First-principles data

(2×1)-reconstructed Si(100) carrying one F on every dimer atom, etch step (*Si)2(*SiF)SiF + Br(g) → (*Si)2SiBrF + *SiF• (Br• breaking the Si-Si dimer bond), 1.18 nm² cell; r2SCAN+rVV10 (remark: without the halogen atom's spin-orbit coupling); zero-point correction to the reaction energy (from the separated reactants to the product) 0.01 eV